Within r2SCAN+rVV10, Ia-3 Lu2O3(100) on I4/mmm Ca4As2O(001) is found to have an interfacial work of separation of 1.81 J m⁻², a minimum atom–atom distance between film and substrate of 2.18 Å and an interface dipole potential of -1.94 eV.

Within r2SCAN+rVV10, P63/mmc Os(10-10) on I41/amd NbBO4(110) (remark: this method failed a lab check: work of separation) is found to have an interfacial work of separation of 1.97 J m⁻².

a Hf5Ge3/Si(111) Schottky junction was studied in r2SCAN with HSE06 band edges, where its electron barrier height equals 0.423 eV and its hole barrier height equals 0.696 eV.

Within HSE06 + SOC, the Sn0.03125Si0.96875–Ge0.5Si0.5 heterointerface, (001) orientation, at the in-plane lattice constant of Si0.84375Ge0.15625 is found to have a CBO (Ge0.5Si0.5 − Sn0.03125Si0.96875) of 0.213 eV, a VBO (Sn0.03125Si0.96875 − Ge0.5Si0.5) of -0.381 eV, a theoretical band gap of Sn0.03125Si0.96875 of 1.03 eV and a theoretical band gap of Ge0.5Si0.5 of 0.858 eV.